{"formula": "clean copper (111) versus OH-terminated amorphous SiO2 (4.1 OH/nm²)", "case": "initial uptake of Si(NCO)4 with no inhibitor, under 10 Pa of precursor", "xc": "transition-state theory on rev-vdW-DF2//r²SCAN+rVV10 (no better than guessing on published processes)", "remark": "this method missed its lab check on sticking probabilities; first steps on ideal surfaces, not a film's selectivity; one patch of a glass that a learned potential made; the reference surface relaxed to a lower form; the slab has a lower form; this approach missed its lab check on selectivity; uptake on Cu(111) may be too high", "log10 of the uptake rate ratio of Cu(111) to SiO2 at 150 °C": -2.9}